clean RuAl(110) surface, Si atom (in BrSi; bonded to Br, and to 2 Ru of the surface) of reacted SiBr4 (split into BrSi (on Ru), 2 × Br (on Al and Ru) and Br (on Ru)), coverage 1.00 × 10¹⁴ cm⁻² by RPBE ΔSCF on r2SCAN+rVV10 geometries (remark: not checked against measurements; other products may be lower) -> Si 2p3/2 CLS relative to Si coordinated to 4 Br in an isolated SiBr4 molecule, with the pre-adsorption surface work function added -5.05 eV
amorphous Al2O3 with 7.2 OH per 100 Å² of surface, reaction PhSH → SPh* + H* (by S-H scission; PhSH = benzenethiol), 1.11 nm² supercell by optB88-vdW//r2SCAN+rVV10 (remark: not checked against measurements; one patch of a glass that a learned potential made; the slab has a lower form) -> reaction energy to the adsorbed products, relative to the separated reactants -1.01 eV